Formula; Symmetry; Functional; Result
V3MnGa2N2; P63/mmc; r2SCAN; bulk modulus 158 GPa
Be4LiP3(105); I4mm; r2SCAN; surface energy 0.50 J/m²